Simulation summary

## A-type La₂O₃, complex of an O vacancy and a substitutional F impurity at the O site, charge -2, spin 3/2, on the O site with 6 La at a mean 2.73 Å and the O site with 4 La at a mean 2.39 Å, about Cs symmetry, nucleus: O with 4 La at 2.30 to 2.43 Å, 2.43 Å from the atom with the most spin, mean of 2 alike
r2SCAN on HSE06 geometries results
remark: the ground state is unsure
¹⁷O CQ: -1.15 MHz
spin-up minus spin-down electron count in the atom's Voronoi cell: 0.117 electrons

## monoclinic HfO2(010) between W(110) electrodes with 5.6 more O per nm², O atom (bonded to 2 Hf at 1.95 to 1.99 Å and 1 W at 2.15 Å; 2.0 Å from the defect's centre; 2.2 Å into the monoclinic HfO2(010) from the electrode's outer plane) at an O vacancy (3.9 Å into the monoclinic HfO2(010) from the electrode's outer plane) in a stack
LAK ΔSCF on r2SCAN geometries results
remark: atoms' shifts narrowly missed their lab check; one small model of the interface; includes a wider rearrangement of the stack; the oxide's binding energies are probably too high
O 1s CEBE (zero at EF, scale calibrated to one measured line): 530.69 eV

## W(110) (clean surface), W atom (in F4W; bonded to 4 F, and to W of the surface) of the adsorbed product of the step WF5* → WF4* + F* (earlier: WF6 dissociates at its bond to F), surface coverage 0.88 nm⁻²
r2SCAN ΔSCF on r2SCAN+rVV10 geometries results
remark: its lab check passed, but had no case like this; the product may have lower forms; less sure for a transition metal in a compound
binding energy of the W 4f7/2 photoemission line (zero at the Fermi level, calibrated using one measured line): 32.91 eV
W 4f7/2 binding energy shift relative to the substrate peak: 1.52 eV
initial-state component of the W 4f7/2 binding energy shift with respect to the substrate line: 1.92 eV
final-state term of ΔEB(W 4f7/2) relative to the substrate peak: -0.40 eV

## reaction ZrHCp2Cl* → ZrCp2Cl* + H* on Al-terminated D023-ZrAl3(110)
r2SCAN+rVV10//rev-vdW-DF2 results
remark: this method puts whole depositions too far uphill
reaction energy for separately adsorbed reactants and products: 0.24 eV

## monoclinic ZrO₂ (P2₁/c), complex of a substitutional La impurity at the Zr site and a substitutional Hf impurity at the Zr site, charge state -1
DFT (r2SCAN) results
remark: such values missed their lab check, which had only other elements
initial-state ΔBE(Zr 3d) vs. defect-free crystal (single atom at r = 3.1 Å from defect center): -0.26 eV
initial-state ΔBE(Zr 3d) vs. defect-free crystal (single atom at r = 5.1 Å from defect center): -0.29 eV

## amorphous In-Zn-O with In:Zn = 1:3, O atom (bonded to 1 In and 3 Zn; 3.33 Å from the defect) at an O vacancy with one H 3.5 Å away (charge -1; as H on metal; the missing O was bonded to 1 In and 3 Zn; the metals nearest to the vacant site are Zn at 1.5 Å, Zn at 2.0 Å, Zn at 2.1 Å, In at 2.1 Å and In at 3.5 Å)
HSE06 on r2SCAN geometries results
remark: such values missed their lab check; a learned potential made the glass; it may ionize in a larger cell; metals trap two of the electrons, and in HSE06 such forms are almost never as stable as charge +1; the sign means little, as η is near 1
¹⁷O quadrupolar coupling constant C_Q: 2.96 MHz

## Nb₂N (P3̄1m), Sb impurity, chemical potentials bounded by the elemental phases or spontaneous vacancy formation, competing compounds not considered
DFT (r2SCAN) results
remark: this method missed its lab check; this route is in doubt
Q (V_Nb mechanism, equilibrium, Nb-rich, from the most stable site): 5.54 eV
activation energy for Nb-vacancy-mediated diffusion at equilibrium under N-rich conditions, referenced to the most stable site: 3.97 eV

## GaAs:Cl (F-43m, N_Cl = 6.9×10²⁰ cm⁻³, 3.12% of As sites), periodic doping, neutral dopants in a C2v configuration, cell held at the pristine r2SCAN size and shape, no spin-orbit interaction
DFT (r2SCAN) results
remark: not checked against measurements; other states lie between the host-like edges
calculated energy gap change due to doping, between the band edges of host character: 0.133 eV